AgVO(AsO4) (C2/c, no. 15) was studied in r2SCAN+U, where its energy offset ΔE to the next same-spin valence band equals 0.00 eV. Within r2SCAN+rVV10, GdBiCuO4 (I4mm, no. 107) is found to have an energy offset ΔE to the next same-spin valence band of 0.74 eV. Cm2SnS5 (Pbam, no. 55) was studied in DFT (r2SCAN), where its energy offset ΔE to the next same-spin valence band equals 0.13 eV. Within r2SCAN+U, Ca3Fe2Re2O12 (P1, no. 1) is found to have an energy offset ΔE to the next same-spin valence band of 0.06 eV. KCo3Fe(PO4)3 (Pnnm, no. 58) was studied in r2SCAN+U, where its energy offset ΔE to the next same-spin valence band equals 0.00 eV and its splitting between the highest spin-up and highest spin-down valence states equals 0.83 eV. YScCmSbO7 (Imma, no. 74) was studied in DFT (r2SCAN), where its energy offset ΔE to the next same-spin valence band equals 0.45 eV. Within DFT (r2SCAN), Gd3SbO7 (Cmcm) is found to have an energy offset ΔE to the next same-spin valence band of 0.06 eV. RbMgPuCl6 (P-31c, no. 163) was studied in r2SCAN+rVV10, where its energy offset ΔE to the next same-spin valence band equals 0.00 eV and its splitting between the highest spin-up and highest spin-down valence states equals 2.59 eV. Within r2SCAN+U, K2NaMnF6 (I4/mmm, no. 139) is found to have an energy offset ΔE to the next same-spin valence band of 1.81 eV and a splitting between the highest spin-up and highest spin-down valence states of 2.30 eV. SnMo5O8 (P21/c) was studied in r2SCAN+U, where its energy offset ΔE to the next same-spin valence band equals 0.00 eV. Within DFT (r2SCAN), CsPaIrO6 (Imma, no. 74) is found to have an energy offset ΔE to the next same-spin valence band of 0.00 eV. C4H12Cl2CoN20 (P4nc) was studied in r2SCAN+rVV10, where its energy offset ΔE to the next same-spin valence band equals 0.00 eV. KPb2UCl8 (P2/m) was studied in r2SCAN+U, where its energy offset ΔE to the next same-spin valence band equals 0.00 eV and its splitting between the highest spin-up and highest spin-down valence states equals 2.35 eV. MgNiFeO(PO4)2 (Pnma, no. 62) was studied in r2SCAN+U, where its energy offset ΔE to the next same-spin valence band equals 0.00 eV. Sr2CuO2F2 (I4/mmm, no. 139) was studied in DFT (r2SCAN), where its energy offset ΔE to the next same-spin valence band equals 1.24 eV. SrUNbO6 (P-31c, no. 163) was studied in r2SCAN+U, where its energy offset ΔE to the next same-spin valence band equals 0.00 eV and its splitting between the highest spin-up and highest spin-down valence states equals 1.37 eV. WOI3 (P42/mnm) was studied in r2SCAN+U+rVV10, where its energy offset ΔE to the next same-spin valence band equals 0.06 eV. Within r2SCAN+U, ZnCo3O7 (R-3) is found to have an energy offset ΔE to the next same-spin valence band of 0.03 eV. C7H8CuN4S2 (P-1, no. 2) was studied in r2SCAN+rVV10, where its energy offset ΔE to the next same-spin valence band equals 0.02 eV. Within DFT (r2SCAN), TiCoCuSn (F-43m, no. 216) is found to have an energy offset ΔE to the next same-spin valence band of 0.43 eV. Within r2SCAN+U, KCeCdBr6 (P-31c) is found to have an energy offset ΔE to the next same-spin valence band of 0.00 eV and a splitting between the highest spin-up and highest spin-down valence states of 1.36 eV. CoAlTeO6 (C2/c, no. 15) was studied in r2SCAN+U, where its energy offset ΔE to the next same-spin valence band equals 0.05 eV. Within DFT (r2SCAN), FrIrTeO6 (Imma, no. 74) is found to have an energy offset ΔE to the next same-spin valence band of 0.02 eV. AgBiCoF6 (P-31c) was studied in r2SCAN+U, where its energy offset ΔE to the next same-spin valence band equals 0.00 eV. Ca2MgRhO6 (P21/c, no. 14) was studied in DFT (r2SCAN), where its energy offset ΔE to the next same-spin valence band equals 0.04 eV. CrO(PO4) (Cc) was studied in r2SCAN+U, where its energy offset ΔE to the next same-spin valence band equals 0.06 eV. BiMgGa2O6 (C2/c, no. 15) was studied in DFT (r2SCAN), where its energy offset ΔE to the next same-spin valence band equals 0.00 eV. Li5Mn3Cr2O10 (P-1, no. 2) was studied in r2SCAN+U, where its energy offset ΔE to the next same-spin valence band equals 0.00 eV. BiCoPa2O8 (I-4, no. 82) was studied in r2SCAN+U, where its energy offset ΔE to the next same-spin valence band equals 0.53 eV. Within r2SCAN+U, FeVO4-II is found to have an energy offset ΔE to the next same-spin valence band of 0.10 eV. Within DFT (r2SCAN), Cu10MgO2(PO4)6 (P-1, no. 2) is found to have an energy offset ΔE to the next same-spin valence band of 0.00 eV. CsPu(SO4)2 (P-1, no. 2) was studied in DFT (r2SCAN), where its energy offset ΔE to the next same-spin valence band equals 0.15 eV and its splitting between the highest spin-up and highest spin-down valence states equals 2.62 eV.